{"compound": "Mo on Al's site near the interface of amorphous Al2O3 on amorphous InGaZnO4", "system": "0.6 Å into the amorphous Al2O3 from interface 2, at a site bonded to 4 O", "method": "hybrid DFT (HSE06)", "remark": "one site in one model; one charge is only metastable; includes a wider rearrangement of the stack; not converged with the cell's size; this method missed its lab check; includes rebonding", "vertical charge transition level above the VBM of amorphous InGaZnO4 (charge +1 → +2) [eV]": 1.27, "E_rel (q: +1 → +2, after the vertical transition) [eV]": 1.60, "total mass-weighted displacement, +2/+1 [amu^½ Å]": 27.7}